## MoTiSe2Te2 (P3m1)
optB88-vdW results
density of states within about 0.4 eV of the Fermi level: 0.374 states/eV per atom

## BaCaGa4P4 (P-3m1), neutral F interstitial, 30-atom cell
DFT-PBE results
largest shift of a host atom: 0.230 Å

## Mg3S2Te (P3m1), Zn substituting for Mg (next to 1 S and 3 Te), 1 in 12
r2SCAN+rVV10 results
remark: doubtful: it includes the strain energy of another functional's geometry
substitution energy: 0.94 eV

## Hf2TiVO8 (hafnium titanium vanadium oxide) (Pm), point defect F(O) (site 3 of 8), 1 in 16
DFT-r2SCAN results
computed widest gap near the Fermi level: 2.438 eV
computed gap between filled and empty levels: 0.234 eV